First-principles data

Compound; Symmetry; Case; Method; Remark; Result; experiment
MnFePtNi5; #123; biaxially strained by -3% in the (100) plane; GGA-PBEsol; -; volume 11 Å³ per atom; -
3R-copper aluminum oxide; -; -; GGA-PBE; -; formation energy from the elements -2.1 eV per atom; -
InB2As3; #187; 4 GPa; PBE+D3(BJ); -; "length of lattice vector a 3.371 Å; lattice parameter c 20.82 Å; mass density 5.856 g cm⁻³; average nearest-neighbor distance 2.151 Å; shortest bond length from As to its first coordination sphere 1.946 Å; maximum distance from As to its first-shell neighbors 2.706 Å"; -
Mn3InC; #221; without spin polarization; r²SCAN; -; DOS within ~0.4 eV of EF 1.538 states/eV per atom; -
VNbSi2; #166; -; PET-OMat-S (machine-learned potential); without LO-TO splitting; top zone-centre optical mode 370 cm-1; -
MgSnN2; P3m1; -; GGA-PBEsol; doubtful; "C44 48.17 GPa; Voigt-Reuss-Hill Poisson ratio ν_VRH 0.300; longitudinal sound velocity vl (polycrystalline) 6.257 km/s; transverse sound velocity vt of the polycrystalline aggregate 3.344 km/s; θD from elastic constants 461.0 K"; -
Cd2Zn3Se5; #160; -; Stillinger-Weber (force field); -; volume 25 Å³ per atom; -
In6P3As2Sb; #156; under biaxial strain of -1.5% in the (0001) plane, other dimensions fixed; PBE0; -; computed lowest direct band-gap energy E_dir 0.632 eV; -
K2Sn2AsSb; #156; [1-100] axis strained uniaxially by -1%; DFT-LDA; -; computed lowest direct band-gap energy E_dir 0.369 eV; -
PbGe2C; P-6m2; -; r²SCAN; -; volume 21 Å³ per atom; -
cubic calcium zirconate; #221; at the lattice parameters of SrZrO3; PW91; doubtful; harmonic average of the effective mass of holes over crystal directions 1.320 m_0; -
In2SeS; #6; -3% strain along [100], no Poisson relaxation; MACE-MPA-0+D3(BJ) (machine-learned potential); -; "E_strain 6.260 meV atom⁻¹; uniaxial stress (+ tensile, − compressive) -2.375 GPa"; -
CaF2-type cobalt disilicide; -; +3% [001]/[110] shear strain; PET-MAD-S 1.6 (machine-learned potential); -; frequency of the lowest Γ-point optical mode (negative values denote imaginary frequencies) 297.3 cm-1; -
LaNdH6; #166; -; PET-OMat-S (machine-learned potential); -; frequency of the lowest Γ-point optical mode (negative values denote imaginary frequencies) 56.44 cm-1; -
TaSi5C3Ge3; Pm; -; r²SCAN; doubtful: it includes the strain energy of another functional's geometry; formation energy from the elements 0.3 eV per atom; -
VWS2Se2; #187; at the lattice parameters of TaWS2Se2; r²SCAN; -; magnetic moment per atom 0.2 μ_B/atom; -
Be2RuPt; #123; -; GGA-PBE; -; volume 11 Å³ per atom; -
Pd3PtAl3Ge; #146; -; RPBE; -; DOS within ~0.2 eV of EF 0.225 states/eV per atom; -
ZrSeS; -; sheet; HSE06@PBE; -; computed lowest direct band-gap energy E_dir 2.426 eV; -
W2Mo3; #12; [100] axis strained uniaxially by -1.5%; GGA-PBE; -; DOS within ~0.2 eV of EF 0.543 states/eV per atom; -
tetragonal perovskite barium titanate; -; under biaxial strain of +2.4% in the (100) plane, other dimensions fixed; GGA-PBEsol; -; "E_strain 12.80 meV atom⁻¹; mean biaxial stress (tension positive) 6.226 GPa"; -
NbRu; P-6m2; -; r²SCAN; -; "DOS within ~0.2 eV of EF 1.140 states/eV per atom; Fermi velocity averaged over the Fermi surface 4.207 10⁵ m/s"; -
ZrNbN2; P3m1; +2.25% shear strain between [1-100] and [0001]; DFT-LDA; -; "average nearest-neighbor distance 2.024 Å; shortest bond length from N to its first coordination sphere 1.977 Å; maximum distance from N to its first-shell neighbors 2.122 Å"; -
rubidium chloride; #221; -; GW (G0W0 from PBEsol); -; computed lowest direct band-gap energy E_dir 7.762 eV; RbCl (Fm-3m): band gap 8.29 eV